Calculated properties

Q: What does rev-vdW-DF2 give for CH3NC(CH3)NCH2 adsorbed on the Rh (111) facet?
A: The shortest bond from adsorbate C to surface Rh is 2.08 Å, the shortest bond from adsorbate N to surface Rh is 2.05 Å, the longest C-N bond length within the adsorbate is 1.45 Å and the C-C bond length within the adsorbate is 1.50 Å.